cubic Y6Mg2N (No. 225) by PBEsol+D3(BJ) -> DOS near EF (about ±0.2 eV) 1.149 states/eV per atom
trigonal thallium(I) telluride (No. 164) by DFT-LDA -> incompressibility 29 GPa
tetragonal Ni2PdWGe2 (No. 99), +1.12% shear strain between [110] and [001] by HSE06 hybrid DFT -> calculated Eg 0.00 eV
monoclinic C7H8N4Te (No. 4), at 3 GPa by SCAN -> harmonic average of the effective mass of holes over crystal directions 1.727 m0
YIn4 (P21/m) by optB86b-vdW (remark: doubtful: it includes the strain energy of another functional's geometry) -> formation energy per atom -0.31 eV atom⁻¹
orthorhombic AlHf3N (No. 63) by r2SCAN meta-GGA -> formation energy per atom -1.05 eV atom⁻¹
monoclinic V2ZnO2F8 (No. 12), at 1 GPa by mBEEF -> calculated Eg 3.50 eV
hexagonal GaHf4GeB2 (No. 187) by PET-MAD-S 1.6 (machine-learned potential) -> formation energy per atom -0.57 eV atom⁻¹